Crystal & Space group & Functional & Remark & Energy of mixing ΔE_mix (reference states: AlB2 and GaB2, both in space group P6/mmm) [meV per atom] \\
\hline
orthorhombic AlGaB4 & Immm, #71 & HSE06 hybrid DFT & doubtful: it includes the strain energy of another functional's geometry & 15.64 \\